Simulation summary

At the DFT (LDA) level, CdZn₃SeTe₃ (P3m1, #156) (at p = 4.5 GPa) shows a calculated smallest valence-to-conduction band gap at the same k-point of 0.181 eV.
According to DFT (PBEsol), ordered Hf₀.₅Zr₀.₅O₂ (P-4m2, #115) (biaxially strained by +1.5% in the (001) plane) has a strain-induced change in total energy of 8.449 meV/atom and a mean in-plane stress σ_∥ (positive = tensile) of 8.455 GPa.
According to PBE+U, Gd₃Ni₂Ga₅Ge₄ (Immm, #71) has a largest single-site spin moment (m_max) of 6.920 Bohr magnetons.
At the LAK level, Pb₃SSe₂ (P-3m1, #164) shows a calculated smallest valence-to-conduction band gap at the same k-point of 0.924 eV.
According to MACE-MPA-0 (machine-learned potential), Cs2AgBiBr6 (P4/mmm) (P4/mmm order with 67% unlike pairs) has a volume per atom of 38.9 Å³/atom.
According to r2SCAN+D3(BJ), ScGaTe₃ (P3m1, #156) (same cell size and shape as ScInTe₃) (remark: doubtful: the gap is so narrow that the bands may be inverted) has an effective mass of electrons of 0.40 m₀.
According to rev-vdW-DF2, WReS₄ (P-6m2, #187) has a volume per atom of 17.8 Å³/atom.
According to MACE-MPA-0 (machine-learned potential), Fe2Co2PtAu3 (P4mm) (remark: without LO-TO splitting) has a highest Γ-point phonon frequency of 201 cm-1.
At the HSE06+D3(BJ) level, SnSi4C5 (R3m) shows a calculated smallest valence-to-conduction band gap at the same k-point of 3.584 eV.
At the DFT (PBE) level, InGa₃PAs₃ (Pmm2, #25) (-3% strain applied along the [010] axis) shows an a-axis length of 4.107 Å, a unit-cell parameter b of 7.951 Å, a unit cell dimension c of 5.880 Å, a ρ_calc of 5.014 g/cc, an average nearest-neighbor distance of 2.444 Å and a d_min(In–first shell) of 2.560 Å.
At the PBE+U level, LiFeF₄ (I4₁/amd, #141) (remark: not the ground state) shows a net magnetization of 0.83 μB per atom.
According to DFT (LDA), AgGaSeTe (I2₁2₁2₁, #24) has a formation enthalpy of -0.29 eV atom⁻¹.
According to DFT (PBE), YLuSi₂O₇ (C2, #5) has a directionally averaged hole effective mass (harmonic mean) of 2.646 m₀.
According to DFT (r2SCAN), β-tin Ge (I41/amd) (remark: doubtful: it includes the strain energy of another functional's geometry) has a ΔE relative to the 2H diamond structure of 331.7 meV/atom.
According to DFT (r2SCAN), MgCdZn₂O₄ (Amm2, #38) (+0.8% strain applied along the [010] axis) has a calculated smallest valence-to-conduction band gap at the same k-point of 1.132 eV.
At the DFT (PBE) level, BaSrHf₂O₆ (P4/mmm, #123) (same cell size and shape as BaSrTi₂O₆) shows an average nearest-neighbor distance of 2.156 Å and a mean distance d_avg of the 6 nearest atoms from the Hf site of 1.994 Å.
According to PET-MAD-S 1.6+D3(BJ) (machine-learned potential), trigonal Te (P3121) has a frequency of the lowest Γ-point optical mode (negative values denote imaginary frequencies) of 86.98 cm-1.
At the SevenNet-l3i5 (machine-learned potential) level, SrPbIr₂O₆ (Pmn2₁, #31) shows a bulk modulus K of 174 GPa.
At the DFT (LDA) level, Re₃MoO₁₂ (Im-3m, #229) shows a formation enthalpy of -2.03 eV atom⁻¹.
According to DFT (PBEsol), HgC₂Se₂ (Pc, #7) has a formation enthalpy of 0.60 eV atom⁻¹.
At the DFT (PBEsol) level, ordered Zr₀.₅Ti₀.₅O₂ (I-4m2, #119) shows an a-axis length of 3.886 Å, a unit cell dimension c of 10.13 Å, a ρ_calc of 4.408 g/cc, an average nearest-neighbor distance of 1.979 Å, a d_min(Ti–first shell) of 1.964 Å and a longest Ti bond length in the first coordination shell of 1.977 Å. As measured, Zr0.5Ti0.5O2 (orthorhombic, Pbcn) has a density of 5.15 g/cm³ (theoretical density from unit cell).
According to DFT (r2SCAN), WNbS3Te (P3m1) has an electronic density of states near the Fermi level (within about 0.2 eV) of 0.611 states/eV per atom.
At the DFT (PBE) level, NbMoAs₂ (Pmm2, #25) (biaxially strained by +2% in the (010) plane) shows an electronic density of states near the Fermi level (within about 0.2 eV) of 0.448 states/eV per atom and a Fermi-surface average of v_F of 3.560 10⁵ m/s.
At the DFT (PBE) level, CrTiCN (Pmmm) shows a longest C bond length in the first coordination shell of 2.124 Å.